Simulation summary

wurtzite GaN, As_N-Ca_Ga, charge +2, spin 1/2, about C1 symmetry, nucleus: Ca with 6 N at 2.17 to 2.65 Å and 2 Ga at 2.55 to 2.66 Å, part of the defect, 2.76 Å from the atom with the most spin by DD-PBE0 on HSE06 geometries (remark: the isotropic part lacks core polarization) -> ⁴³Ca Fermi-contact hyperfine constant -6.17 MHz, anisotropic ⁴³Ca hyperfine constant b (A∥ = a + 2b) 0.28 MHz
wet-etch step in which aqueous NH2O⁻ breaks the Ge-H bond of SiGe (modeled as the cluster Ge(SiH3)3-H), 3 further explicit waters, etchant at 1 mol/L, associative path by ωB97M-V/SMD//B3LYP-D4 (remark: this method missed its lab check) -> relative Gibbs energy of the pre-reactive complex (25 °C, separated reactants as zero) 26.5 kJ/mol, ΔG of TS1 for Ge-O bond formation at 25 °C with respect to the separate reactants 87.1 kJ/mol, relative Gibbs energy of the intermediate adduct (25 °C, separated reactants taken as zero) 77.9 kJ/mol, free energy of the second transition state (Ge–H bond breaking and hydrogen transfer) with respect to the isolated reactants at 25 °C 126.0 kJ/mol, Gibbs free energy of the product complex relative to the separated reactants at 25 °C 39.2 kJ/mol
interstitial O atom at the asymmetrical (3 -4 0)/(2 -11 10) boundary of a Σ75 (52.2°) bicrystal of CsCl-type NiAl, site ranked 128 of 141 from the most stable by a learned potential, 0.81 solute atoms per nm² by GGA-PBEsol (remark: not checked against measurements; counted from an added atom in the bulk, though it's lower there on a host's site; may depend on the cell's size) -> segregation energy from an interstitial site in bulk NiAl (negative if bound) -0.11 eV
θ-TaN(0001), with a full layer of NH in the places of the next N, reaction N-Ta(NMe2)4* + N → N-Ta(NMe2)3(NMeCH2)* + NH (hydrogen abstraction by a radical; following N-H* + Ta(NMe2)5 → N-Ta(NMe2)4* + HNMe2; the grafted Ta is bonded to one N of the surface), 0.89 nm² cell by r2SCAN+rVV10 (remark: not checked against measurements; its electronic state is in doubt) -> transition-state energy relative to the separated reactants 0.33 eV, overall energy barrier including desorption (largest rise from any state to a later one) 0.86 eV
a-In–Ga–Zn–O with cation ratio In:Ga:Zn = 2:1:2, O atom (bonded to 3 In and 1 Zn; 3.31 Å from the defect) at an O vacancy holding one H (charge -1; as H on metal; the missing O was bonded to 1 Ga and 3 Zn; nearest metals Zn at 1.7 Å, Ga at 2.1 Å, Zn at 2.5 Å, Zn at 2.8 Å and In at 2.8 Å) by r²SCAN (remark: not checked against measurements; a learned potential made the glass; it may ionize in a larger cell; metals trap two of the electrons, and in HSE06 such forms are almost never as stable as charge +1; without the cell's charged background, about 0.2 eV higher per unit of positive charge; with the core hole its sign may differ) -> initial-state chemical shift of the O 1s binding energy from its mean in the defect-free film 0.28 eV, initial-state O 1s core-level binding energy shift relative to the same atom in the defect-free structure -0.19 eV
SiO2/Si(110), O atom (bonded to 2 Si at 1.60 to 1.65 Å with an angle of 159°; 2.9 Å from the defect's centre; 0.4 Å into the amorphous SiO2 from the interface) at interstitial H (charge -1; 1.1 Å into the amorphous SiO2 from the interface) in a stack by r2SCAN ΔSCF on HSE06 geometries (remark: atoms' shifts narrowly missed their lab check; one small model of the interface) -> O 1s core-electron binding energy shift (ΔCEBE), zeroed at the interior average of the amorphous SiO2 film without the defect -1.47 eV
BPSG dielectric containing three boron and two phosphorus atoms per 14 silicon atoms (represented by Si28B6P4O75), reaction B-O + HBr → B-Br + H-O of one molecule with one B-O bond, lowest found in a search over such bonds by r2SCAN+rVV10 (remark: barely checked against measurements; the glass is a bond-switching model; probably about 0.2 eV too low, to judge by coupled cluster on molecules; the attacked bond doesn't fully break) -> transition-state energy relative to the gas-phase molecule and pristine glass 0.64 eV
SiH2(CH3)2(ads) → SiH2CH3(ads) + CH3(ads) on W(110) by harmonic transition-state theory on optB88-vdW//rev-vdW-DF2 (remark: the same calculation in rev-vdW-DF2 missed its lab check on barriers; it probably has a faster way to split) -> log10 k_fwd (s⁻¹) at 200 °C 8.2, log10 k_fwd (s⁻¹) at 300 °C 9.1, log10 k_fwd (s⁻¹) at 400 °C 9.7, log10(k_rev/s⁻¹) at 300 °C, per site at unit coverages 4.4, log10 of the reactive sticking coefficient at 300 °C 0.0
amorphous InGaZnO4 with no adsorbates, band of the Al-C stretch of CH3 bonded to Al (mixed with the motion of the slab's own bonds; one mode per cell) at the reacting site after the step AlMe2* → AlMe* + Me* (earlier: AlMe3 monomer dissociates at its bond to Me), 1.2 nm² cell by GGA-PBEsol (remark: such values missed their lab check in r2SCAN+rVV10; one small patch, and a learned potential made the glass; the product may have lower forms) -> ν̃_harm 633 cm^-1
reactant-side complex (gas-phase ligand exchange, Si(CH3)(OCH3)3 + Al(CH3)3 → Si(CH3)2(OCH3)2 + Al(CH3O)(CH3)2), singlet by PBE0-D3(BJ)//ωB97X-D3(BJ) (remark: not checked against measurements) -> relative enthalpy at 298 K (vs. separated reactants) -78.0 kJ/mol
heavily Sb-doped Si3Ge (P-4m2) with 0.521% substitution on the Si sublattice (1.9×10²⁰ cm⁻³), ordered alloy, periodic array of neutral dopants, site beside 2 Si and 2 Ge, at the undoped r2SCAN lattice, site symmetry mm2, no spin-orbit coupling by r²SCAN (remark: the same calculation in HSE06 missed its lab check; another form is close in energy, and other methods may prefer it; the sampled k-points may miss some valleys) -> electron optical effective mass (undoped host, same electron concentration, jellium background) 0.451 m_e, bare plasma energy of the jellium-doped host at the same electron density 0.759 eV
GaAs(110) surface without adsorbates, reaction Zn (adatom) + Ga (top layer) → Zn (top layer) + Ga (adatom) (incorporation of an adatom), 1.35 nm² cell by HSE06-D3(BJ)//r2SCAN+rVV10 (remark: not checked against measurements) -> incorporation energy, with negative values meaning that incorporation is favored -0.24 eV
β-Si3N4(0001), bare and reconstructed, one impact of a neutral 35 eV Ar atom, incident along the normal, on a line that passes 1.78 Å from N 0.8 Å below the top and 0.46 Å from Si 1.9 Å below the top, slab at 0 K, depths below the host's highest atom, negative above it by r2SCAN molecular dynamics (remark: one trajectory, not a mean) -> increase in potential energy at t = 172.6 fs 9.72 eV, increase in potential energy at t = 213.4 fs 6.49 eV
near-surface diffusion of O deeper into Al/Ru-terminated RuAl(110), the most weakly bound atom of an adsorbed layer of 5.3 O atoms/nm² (4 per cell), with the others left on the surface, from its most stable site on the surface to that up to 2.15 Å deep by rev-vdW-DF2 + harmonic transition-state theory (remark: not checked against measurements) -> rate constant at 200 °C expressed as log₁₀(k/s⁻¹) -3.3, rate constant at 300 °C expressed as log₁₀(k/s⁻¹) -0.5, rate constant at 400 °C expressed as log₁₀(k/s⁻¹) 1.5
(110)-oriented CuCl surface, reaction Cu* + DME(g) → Cu(DME)* (DME = 1,2-dimethoxyethane) at a top Cu atom (originally bonded to 3 Cl), 1.60 nm² cell by ωB97M-V//r2SCAN+rVV10 (remark: not checked against measurements; the whole slab distorted, so it may not be the real surface) -> ligand uptake energy (negative = exothermic) -0.96 eV
diamond-cubic Ge (space group Fd-3m), Al on Ge's site next to interstitial F, in its lowest form at each charge by HSE (remark: it may have changed its form) -> strain-induced change in formation energy of the defect in charge state 0, most favourable orientation, (001) biaxial strain of -2% 210 meV
reaction IrCp(CO)2(g) → Ir(s) + 5/2 C2H2(g) + 2 CO(g) by rev-vdW-DF2 (remark: this method missed its lab check, putting depositions too far uphill) -> reaction energy (electronic) 6.43 eV, Gibbs free energy of reaction at 200 °C and 1 bar partial pressure of each gas 3.48 eV, Gibbs free energy of reaction at 300 °C and 1 bar partial pressure of each gas 2.93 eV, Gibbs free energy of reaction at 400 °C and 1 bar partial pressure of each gas 2.39 eV
α-cristobalite SiO2(101) with 4.9 single silanols per nm², band of the Hf-N stretch of N bonded to two C and Hf (mixed with the rock of CH3 bonded to N; symmetric N-C stretch of CH3 bonded to N; one mode per cell) at the reacting site after the step O-H* + HfCp(NMe2)3 → O-Hf(NMe2)3* + CpH, 1.6 nm² cell by GGA-PBEsol (remark: not checked against measurements; the product may have lower forms; rough, from few k-points) -> IR intensity per cell summed over both in-plane directions 17 km/mol
gas-phase reaction of Ti(CH3)Cl3 with HN(CH3)2 to form Ti(N(CH3)2)Cl3 by proton transfer and CH4 elimination by ωB97X-D3(BJ) -> activation entropy at 298 K and 1 bar relative to the separated reactants on the singlet surface -171.4 J/(mol K), zero-point vibrational energy contribution to the enthalpy of activation from separated reactants along the singlet path -4.4 kJ/mol
trigonal HfS2 (space group P-3m1), 1T polytype, in tension along [0001], other stresses relaxed by optB88-vdW -> true tensile stress at 12.5% strain 1.66 GPa, true tensile stress at 15% strain 1.63 GPa
diamond cubic Si, Sb_Si-Te_Si, net spin 0 μB at charge +3 and 1 μB at charge +2 by DD-r2SCAN (remark: the pair isn't bound at some charges; such values missed their lab check) -> emission linewidth at 0 K for electron capture by the +3 charge state 0.10 eV
abstraction reaction SiH3N(CH3)2 + CF3 → SiH2N(CH3)2 + CHF3 in the gas phase by transition-state theory with Eckart tunneling on PW6B95-D3(BJ)//ωB97X-D3(BJ) -> decadic logarithm of the reaction rate constant in cm³ per molecule per second at 100 °C in the high-pressure limit -14.6, decadic logarithm of the reaction rate constant in cm³ per molecule per second at 200 °C in the high-pressure limit -14.5, decadic logarithm of the reaction rate constant in cm³ per molecule per second at 300 °C in the high-pressure limit -14.4, decadic logarithm of the reaction rate constant in cm³ per molecule per second at 400 °C in the high-pressure limit -14.3
RhAl film grown by thermal ALD from successive RhF6, AlCl3 and H2 exposures, in that order, on Al/Rh-terminated RhAl(110), doses: 10 Pa for 2 s then 100 Pa for 10 s then 100 Pa for 10 s, with 5 s purges by a mean-field microkinetic model on rev-vdW-DF2 (worse than guessing on published processes) (remark: this model missed its lab check; saturation is unsure, as dense layers rebuild the surface; by-products leave only because the model's crowding weakens their binding; self-limited growth, off the film's composition) -> net GPC (Al, 200 °C) 0.00 atoms/nm²
gas-phase abstraction MoH2(EtCp)2 + H → MoH2(cyclo[C(CHCH3)CHCHCHCH])(EtCp) + H2 by ωB97X-D3(BJ) -> q_Mo (Hirshfeld, product 1) 0.36 e, internuclear distance R(H–H) of the bond created in the second product 0.76 Å, H–H Mayer bond order (newly formed bond, second product) 1.00
stibnite (Sb2S3), As_S center, on the 4c site with 3 Sb neighbours at a mean 2.72 Å, in the growth that favours it most, with chemical potentials relative to the elements of -0.06 eV for As and -0.53 eV for S by r2SCAN+rVV10 with HSE06 band edges (remark: not checked against measurements) -> energy of defect formation with the Fermi level at the gap centre 0.71 eV
m-ZrO2, Ta_Zr-Y_Zr, in its lowest form at each charge by HSE (remark: the supercell may bias an open shell's anisotropy; not checked against measurements) -> change in formation energy per unit tensile biaxial strain in the (001) plane for charge state -1 with the Fermi level at the valence band maximum -105 meV/%, formation energy change per unit tensile strain under [100] uniaxial stress, q = -1, EF at the valence band maximum -60 meV/%
bare Mo(110), band of the C-H stretch of CH3 bonded to Ga and Mo (the higher in wavenumber of 2 such; one mode per cell) at the reacting site after the step GaMe3 → GaMe2* + Me*, 1.1 nm² cell by rev-vdW-DF2 (remark: not checked against measurements; the product may have lower forms) -> integrated IR absorption intensity per cell, polarised along the surface normal 3.8 km/mol
one W atom on a perfect, vacancy-free 1T-PtSe2 ML sheet (freestanding) by HSE06+rVV10 on r2SCAN+rVV10 geometries (remark: not checked against measurements; at its deepest site the atom has taken the place of one Pt, which it pushed off) -> activation energy for penetration of the sheet from its lowest-energy site 0.91 eV
clean (111) surface of rhodium, gain peak (mostly the C-O stretch of CO bonded to Ni and Rh) in the infrared difference spectrum (after less before, reacting groups only, field normal to the surface, 20 cm-1 line width) of the step Ni(CO)4 → Ni(CO)3* + CO*, 1.0 nm² cell by r2SCAN+rVV10 (remark: not checked against measurements; the product may have lower forms) -> ΔIIR gained per cell (equal-height single line) 92 km/mol
a-In–Ga–Zn–O with cation ratio In:Ga:Zn = 1:4:1, H atom (neighbours Ga at 1.56 Å (which has 3 O); nearest O at 2.57 and 2.72 Å) at an O vacancy holding two H (charge +2; as one H on metal and a hydroxyl; the missing O was bonded to 3 Ga; nearest metals Ga at 1.5 Å, Zn at 2.9 Å, Ga at 3.0 Å, Ga at 3.0 Å and Ga at 3.0 Å) by HSE06 on r2SCAN geometries (remark: such values missed their lab check, which had only other elements; a learned potential made the glass; includes a lasting rearrangement of the glass) -> ²H NMR quadrupolar coupling parameter C_Q 0.076 MHz, asymmetry ηQ of the quadrupole coupling tensor 0.04
aqueous reaction in which H2O2 combined with HCl oxidizes the silicon–silicon bond of SiHF2-SiH3 (a molecular model of silicon), 3 further explicit waters, etchant at 1 mol/L, its parts already together, multistep oxidation by B3LYP-D4/C-PCM (remark: this method missed its lab check) -> rise in G at 25 °C evaluated between the same two points as the ωB97M-V barrier 61.7 kJ/mol
zircon (ZrSiO4), migration of the N interstitial, path: the lowest for long-range travel, charge +3 by r²SCAN (remark: not checked against measurements) -> barrier height for migration 2.48 eV, migration volume (positive if pressure raises the barrier) 2.0 Å^3, slope of migration energy vs. tensile biaxial strain in the (001) plane 18 meV/%, minimum strain derivative of the migration barrier over orientations, uniaxial stress along [100] (tensile strain positive) -32 meV/%, max. dE_m/dε over orientations (uniaxial stress ∥ [100], tensile ε > 0) 48 meV/%